Simulation summary

compound	case	theory	remark	indium-115 quadrupolar coupling C_Q [MHz]
amorphous InGaZnO4 (cooled at 270 K/ps)	In atom (bonded to 6 O; 3.31 Å from the defect) at interstitial H (charge -1; as H on metal; nearest metals Zn at 1.7 Å, In at 1.8 Å, Ga at 2.5 Å, Zn at 3.3 Å and Zn at 3.3 Å)	HSE06 on r2SCAN geometries	such values missed their lab check, which had only other elements; a learned potential made the glass; usually not the lowest form at this charge	-156